Relaxed structures from a DFT study of a free-standing (-201) film of 6 cation layers cut from β (C2/m) Ga2O3; indexed on a 12.2 × 3.0 × 5.8 Å cell, 2×1 cell, with 2 NH3 taken up on each face per 45 Å² cell

They can include metastable forms, forms that only their symmetry keeps from distorting, and reference structures, such as a clean host or a free molecule. Many lattices were held, and may come from another functional. Learned potentials proposed many of the starting structures, and made any amorphous part.

A film (24 Ga, 12 H, 4 N and 36 O atoms), relaxed in r2SCAN+rVV10:
76
Lattice="6.0842 0 0 1.521 7.3714 0 0 0 32.1" pbc="T T F"
H 1.332 5.193 6.985
H 4.991 5.088 7.128
H 1.267 3.604 7.378
H 3.462 4.426 7.509
N 1.706 4.488 7.612
H 4.899 3.533 7.665
N 4.495 4.461 7.75
H 3.016 1.02 9.408
Ga 1.535 4.911 9.479
Ga 4.572 4.973 9.725
O 3.03 5.923 9.885
O 6.117 5.92 9.861
O 3.043 0.893 10.36
O 6.094 0.856 10.426
O 1.548 3.31 10.37
O 4.55 3.284 10.372
Ga 6.099 2.54 11.31
Ga 2.976 7.29 11.319
Ga 6.164 7.298 11.31
Ga 3.043 2.613 11.42
O 4.578 6.516 12.181
O 1.576 1.63 12.414
O 4.517 1.627 12.406
O 1.521 6.536 12.373
O 6.081 4.047 12.579
O 3.059 4.099 12.622
Ga 1.511 4.904 13.183
Ga 4.588 4.96 13.168
Ga 1.533 1.498 14.263
Ga 4.567 1.504 14.252
O 6.092 2.354 14.845
O 3.05 2.359 14.857
O 1.523 4.787 15.048
O 4.578 4.806 15.033
O 3.054 7.18 14.991
O 6.089 7.188 14.983
Ga 1.526 6.545 16.02
Ga 4.575 6.542 16.029
Ga 3.048 3.847 16.078
Ga 6.096 3.843 16.087
O 1.534 3.2 17.124
O 4.569 3.207 17.115
O 3.044 5.582 17.073
O 6.099 5.6 17.059
O 3.053 0.657 17.251
O 6.094 0.662 17.262
Ga 4.57 1.52 17.844
Ga 1.535 1.512 17.853
Ga 3.033 5.421 18.937
Ga 6.11 5.478 18.923
O 1.54 6.333 19.531
O 4.561 6.282 19.488
O 1.582 1.382 19.699
O 4.523 1.377 19.693
O 6.095 3.842 19.724
O 3.049 3.861 19.915
Ga 3.054 0.398 20.686
Ga 6.083 0.468 20.802
Ga 1.457 3.084 20.787
Ga 4.644 3.087 20.784
O 3.055 2.121 21.742
O 6.09 2.155 21.677
O 3.072 7.1 21.743
O 6.066 7.073 21.739
O 1.502 4.467 22.207
O 4.59 4.453 22.238
Ga 3.049 5.407 22.38
Ga 6.087 5.468 22.62
H 3.074 2.002 22.694
N 2.951 5.84 24.371
N 6.256 5.877 24.49
H 3.378 6.745 24.535
H 1.914 5.887 24.6
H 5.871 6.786 24.721
H 3.416 5.156 24.957
H 5.842 5.194 25.115

A film (24 Ga, 12 H, 4 N and 36 O atoms), relaxed in r2SCAN+rVV10:
76
Lattice="6.0842 0 0 1.521 7.3714 0 0 0 32.1" pbc="T T F"
H 1.764 5.22 6.993
H 4.186 5.196 7.14
H 1.758 3.623 7.361
H 5.704 4.497 7.5
H 4.258 3.612 7.58
N 1.36 4.522 7.607
N 4.666 4.528 7.731
H 3.018 1.006 9.407
Ga 1.528 4.915 9.482
Ga 4.566 4.972 9.72
O 3.026 5.928 9.864
O 6.112 5.913 9.897
O 3.038 0.888 10.36
O 6.089 0.853 10.427
O 1.548 3.307 10.359
O 4.543 3.279 10.357
Ga 6.095 2.541 11.3
Ga 2.971 7.292 11.319
Ga 6.159 7.296 11.317
Ga 3.039 2.612 11.413
O 4.566 6.522 12.19
O 1.571 1.634 12.409
O 4.512 1.629 12.403
O 1.52 6.539 12.379
O 6.076 4.049 12.569
O 3.054 4.1 12.611
Ga 1.506 4.902 13.179
Ga 4.582 4.959 13.164
Ga 4.561 1.505 14.249
Ga 1.526 1.497 14.258
O 6.086 2.355 14.84
O 3.043 2.36 14.851
O 1.517 4.787 15.044
O 4.573 4.806 15.029
O 3.048 7.182 14.991
O 6.083 7.189 14.982
Ga 1.52 6.545 16.018
Ga 4.568 6.542 16.026
Ga 3.043 3.846 16.075
Ga 6.091 3.842 16.083
O 1.528 3.199 17.12
O 4.564 3.206 17.11
O 3.038 5.581 17.071
O 6.093 5.6 17.057
O 3.047 0.656 17.249
O 6.088 0.661 17.261
Ga 4.564 1.519 17.843
Ga 1.529 1.512 17.852
Ga 3.025 5.422 18.936
Ga 6.102 5.478 18.921
O 1.531 6.333 19.53
O 4.553 6.282 19.487
O 1.575 1.383 19.698
O 4.515 1.377 19.692
O 6.087 3.843 19.724
O 3.04 3.86 19.913
Ga 3.047 0.399 20.685
Ga 6.075 0.468 20.8
Ga 1.448 3.085 20.786
Ga 4.635 3.088 20.783
O 3.048 2.122 21.742
O 6.081 2.156 21.675
O 3.064 7.101 21.741
O 6.058 7.074 21.74
O 1.493 4.468 22.206
O 4.578 4.453 22.238
Ga 3.039 5.41 22.381
Ga 6.075 5.467 22.619
H 3.071 2.005 22.694
N 2.936 5.871 24.365
N 6.243 5.861 24.493
H 3.333 6.794 24.5
H 1.898 5.895 24.598
H 5.84 6.758 24.74
H 3.426 5.219 24.965
H 5.842 5.16 25.107
